DFT results

Co2B in I4/mcm, -1.2% biaxial strain in the (001) plane by DFT (PBEsol) -> strain energy per atom 3.625 meV per atom, mean in-plane stress σ_∥ (positive = tensile) -6.130 GPa
Ca4FeNi2C5 in C2/m, -1.5% biaxial strain in the (001) plane by MACE-MPA-0 (machine-learned potential) (remark: not the ground state) -> strain energy per atom 2.152 meV per atom, mean in-plane stress σ_∥ (positive = tensile) -1.515 GPa